Formula; Case; Functional; Remark; Total IR int. of their str. modes (after step, out-of-plane E-field) [km/mol]
α-cristobalite SiO2(101) surface with 4.9 NH2/nm²; those unreacted N-H bonds that were held in place (14 per cell) around the step N-H* + SiMe3(NMe2) → N-SiMe3* + HNMe2, 1.6 nm² surface cell; finite-field PBEsol; "not checked against measurements; one of several forms of this termination; the product may have lower forms; each bond is taken as a local mode"; 54
Si(110) surface with all other sites capped by H; those unreacted Si-H bonds that were held in place (7 per cell) around the step AsH3(g) → AsH2* + H* (at two bonded surface atoms (bare Ge and bare Ge)), 1.3 nm² surface cell; finite-field PBEsol; "not checked against measurements; the product may have lower forms; each bond is taken as a local mode"; 41